First-principles data

free-standing ZrO$_2$ slab (parent phase: antipolar orthorhombic Pbca, orientation: (001), cation layers: 6), Miller indices referred to the 10.1 × 5.3 × 5.1 Å cell, unpassivated, 1 Ti_Zr per 53 Å² surface cell, dopants in the second cation layer; r2SCAN+rVV10 (remark: this method missed its lab check; includes a lasting rearrangement of the host); segregation energy relative to the slab center (negative = favorable) -0.190 eV per Ti